Formula & System & Method & Net spin on all the B atoms [electrons] & Net spin on all the Be atoms [electrons] & Net spin on all the Mg atoms [electrons] & Net spin on all the N atoms [electrons] \\
\hline
cubic boron nitride & Mg–Be defect pair (MgB–BeB), charge -1, spin 1/2, about Cs symmetry & DD-PBE0 on HSE06 geometries & -0.01 & 0.00 & 0.03 & 0.97 \\